alpha-aluminum oxide, Os at the Al position, charge +1, spin 1, about C1 symmetry, nucleus: Al with 6 O at 1.85 to 1.97 Å, 3.3 Å from the atom with the most spin
functional: HSE06
remark: not fully relaxed
²⁷Al nuclear quadrupole coupling constant (NQCC): -1.40 MHz
quadrupolar asymmetry parameter ηQ: 0.74
Voronoi spin population of the atom: 0.006 electrons
net s-electron spin within the atom's projector augmented-wave sphere: 0.002 electrons
p-orbital spin population in the atom's PAW sphere: 0.003 electrons
d contribution to the site's PAW-sphere spin magnetisation: 0.002 electrons

wurtzite aluminum nitride (P6₃mc, no. 186), Mo at the Al position, charge +1, spin 1, about C3v symmetry, nucleus: Al with 4 N at 1.87 to 1.91 Å, 3.18 Å from the atom with the most spin, mean of 6 alike
functional: PBEsol on HSE06 geometries
²⁷Al nuclear quadrupole coupling constant (NQCC): 3.61 MHz
Voronoi spin population of the atom: 0.011 electrons